compound  system  method  remark  surface density of contacts between the film's O and the electrode's Ti [per nm²]  shortest contact distance between film O and electrode Ti atoms [Å]  mean contact distance d(O_film–Ti_electrode) [Å]  surface density of contacts between the film's Zr and the electrode's Ti [per nm²]  shortest contact distance between film Zr and electrode Ti atoms [Å]  mean contact distance d(Zr_film–Ti_electrode) [Å]
polar Pca2_1 Hf0.5Zr0.5O2(001) slab between the Ti faces of two TiN(111) electrodes shorted together  6 cation planes thick, ordered alloy, rock-salt TiN strained to fit the film, abrupt single-domain model, polarization counted from cubic fluorite, at the interface that the polarization points away from  r2SCAN+rVV10  not checked against measurements; the film became distorted at an interface  22.7  2.08  2.16  13.9  2.88  3.46